r2SCAN with HSE06 band edges run on cation-ordered rock salt trilithium niobate, W substitutional on Nb finished: (+/0) donor level above the valence band = 4.54 eV, (+/0) donor level below the conduction band = 0.97 eV, (0/-) acceptor level above the valence band = 4.93 eV, (0/-) acceptor level below the conduction band = 0.59 eV
r2SCAN with HSE06 band edges run on palmierite-type barium orthovanadate, N substitutional on O, site 6c at 0 0 0.33 finished: (+/-) transition level above the valence band = 2.36 eV, (+/-) transition level below the conduction band = 3.02 eV
r2SCAN with HSE06 band edges run on BiSnSbO6 (P-31c), Sn antisite on the Sb site finished: (0/-) acceptor level above the valence band = 0.02 eV
PBE0 run on monoclinic ZrO2 (P21/c), Ca on Zr's site next to N on O's site (remark: the host may rearrange around Ca_Zr–N_O(0)) finished: (+/0) donor level above the valence band = 2.55 eV, (0/3-) transition level above the valence band = 2.87 eV
r2SCAN with HSE06 band edges run on molybdic oxide (MoO3) (Pna21), vanadium substitutional on Mo finished: (3+/2+) triple donor level above the valence band = 1.35 eV, (3+/2+) triple donor level below the conduction band = 1.72 eV
DD-RSH-CAM run on CaIn2P2 (P63/mmc), P vacancy finished: (+/0) donor level above the valence band = 0.27 eV, (+/0) donor level below the conduction band = 0.90 eV, (0/-) acceptor level above the valence band = 0.44 eV, (0/-) acceptor level below the conduction band = 0.74 eV, (-/2-) double acceptor level above the valence band = 0.98 eV, (-/2-) double acceptor level below the conduction band = 0.20 eV
HSE06 run on Sr2ZnSi2O7 (P-421m), Sr vacancy finished: (0/-) acceptor level above the valence band = 0.91 eV, (0/-) acceptor level below the conduction band = 4.91 eV
HSE06 run on thallium lutetium telluride TlLuTe2 (R-3m), vacant Te site (remark: further charges may be stable) finished: (2+/+) double donor level above the valence band = 0.13 eV, (2+/+) double donor level below the conduction band = 0.83 eV, (+/0) donor level above the valence band = 0.34 eV, (+/0) donor level below the conduction band = 0.62 eV
r2SCAN with HSE06 band edges run on ZrTiO4 (P2/c), Nb on Zr's site (remark: further charges may be stable) finished: (+/0) donor level above the valence band = 3.59 eV, (+/0) donor level below the conduction band = 1.15 eV
r2SCAN with HSE06 band edges run on magnesium carbodiimide (MgCN2) (R-3m), Ce substitutional on Mg finished: (+/0) donor level above the valence band = 3.71 eV, (+/0) donor level below the conduction band = 1.37 eV, (0/-) acceptor level above the valence band = 3.73 eV, (0/-) acceptor level below the conduction band = 1.35 eV
HSE06 run on rhombohedral perovskite lanthanum aluminum oxide, complex of a Sr substitutional on La and a Sr substitutional on La (remark: the host may rearrange around Sr_La–Sr_La(+2); the host may rearrange around Sr_La–Sr_La(+1)) finished: (2+/+) double donor level above the valence band = 0.01 eV, (2+/+) double donor level below the conduction band = 5.45 eV
r2SCAN with HSE06 band edges run on Cd2OSe (I-42d), interstitial O finished: (2+/+) double donor level above the valence band = 0.10 eV
HSE06 run on calcium indium arsenide Ca3In2As4 (Pnnm), vacant In site finished: (-/3-) transition level above the valence band = 0.52 eV, (-/3-) transition level below the conduction band = 0.36 eV
DD-RSH-CAM run on chalcopyrite MgSnSb2, Sn antisite on the Sb site finished: (0/-) acceptor level above the valence band = 0.43 eV, (0/-) acceptor level below the conduction band = 0.69 eV
HSE06 run on magnesium beryllium tin arsenide MgBeSn2As4 (I-4), vanadium substitutional on Sn, site 2d at 0 0.5 0.75 finished: (0/-) acceptor level above the valence band = 0.05 eV, (0/-) acceptor level below the conduction band = 1.22 eV
r2SCAN with HSE06 band edges run on Na3Ag3W2O6F6 (R-3), Ni substitutional on W finished: (2+/+) double donor level above the valence band = 0.22 eV, (2+/+) double donor level below the conduction band = 3.80 eV, (+/0) donor level above the valence band = 0.77 eV, (+/0) donor level below the conduction band = 3.25 eV, (0/-) acceptor level above the valence band = 1.50 eV, (0/-) acceptor level below the conduction band = 2.52 eV
r2SCAN with HSE06 band edges run on AgInW2O8 (P2/c), W on In's site (remark: further charges may be stable) finished: (3+/2+) triple donor level above the valence band = 1.74 eV, (3+/2+) triple donor level below the conduction band = 1.78 eV, (2+/+) double donor level above the valence band = 2.29 eV, (2+/+) double donor level below the conduction band = 1.23 eV, (+/0) donor level above the valence band = 2.82 eV, (+/0) donor level below the conduction band = 0.70 eV
DD-RSH-CAM run on BiSiSe3 (R-3), I substitutional on Se finished: (+/-) transition level above the valence band = 1.06 eV, (+/-) transition level below the conduction band = 0.34 eV
HSE06 run on intermetallic Y3Au3Bi4 (I-43d), Bi interstitial finished: (3+/2+) triple donor level above the valence band = 0.28 eV, (3+/2+) triple donor level below the conduction band = 0.46 eV, (2+/+) double donor level above the valence band = 0.29 eV, (2+/+) double donor level below the conduction band = 0.45 eV, (+/0) donor level above the valence band = 0.74 eV, (+/0) donor level below the conduction band = 0.00 eV
HSE06 run on zinc monoarsenide (ZnAs) (Pbca), N substitutional on As finished: (0/2-) transition level above the valence band = 0.84 eV, (0/2-) transition level below the conduction band = 0.06 eV
r2SCAN with HSE06 band edges run on potassium lithium niobium oxide KLi4NbO5 (P-1), Nb antisite on the Li site, site 2i at 0.39 0.66 0.11 (remark: further charges may be stable) finished: (0/-) acceptor level above the valence band = 4.62 eV, (0/-) acceptor level below the conduction band = 0.98 eV, (-/2-) double acceptor level above the valence band = 5.18 eV, (-/2-) double acceptor level below the conduction band = 0.42 eV
HSE06 run on Bi2OS2 (P4/nmm), interstitial O finished: (4+/0) transition level above the valence band = 0.45 eV, (4+/0) transition level below the conduction band = 0.83 eV, (0/2-) transition level above the valence band = 1.13 eV, (0/2-) transition level below the conduction band = 0.15 eV
r2SCAN with HSE06 band edges run on chalcopyrite AgGaS2 (I-42d), interstitial Ga (remark: further charges may be stable) finished: (3+/+) transition level above the valence band = 0.85 eV, (3+/+) transition level below the conduction band = 1.40 eV
HSE06 run on galena (lead sulphide), Mo interstitial defect finished: (4+/3+) transition level above the valence band = 0.36 eV, (4+/3+) transition level below the conduction band = 0.45 eV, (3+/2+) triple donor level above the valence band = 0.65 eV, (3+/2+) triple donor level below the conduction band = 0.15 eV